Calculated properties

ZnO (zinc oxide) (space group P6<sub>3</sub>mc, #186), B4 structure, uniaxial strain ε<sub>zz</sub> with z ⊥ (10-10), ε<sub>xx</sub> = ε<sub>yy</sub> = 0 | r²SCAN | length of the most stretched Zn–O bond at 15% tensile strain 2.168 Å | length of the most stretched Zn–O bond at 16.5% tensile strain 2.221 Å | length of the most stretched Zn–O bond at 18% tensile strain 2.291 Å | length of the most stretched Zn–O bond at 21% tensile strain 2.668 Å